Crystal; Space group; Functional; K0 [GPa]
γ-MnSe; -; DFT-r2SCAN; 52
Fe3Ni5; Cmmm, No. 65; DFT-r2SCAN; 202
Sr2Rh7P6; P-421m; DFT-r2SCAN; 142
Hf2MoGa; P4/mmm; DFT-r2SCAN; 142
DyCoC2; Amm2; DFT-r2SCAN; 184
ScPt3Al2; P63/mmc; DFT-r2SCAN; 172
Mg2Ni2Ge3; C2/m, No. 12; DFT-r2SCAN; 101
Y2Cu3ZnAl4; P-4m2, No. 115; DFT-r2SCAN; 97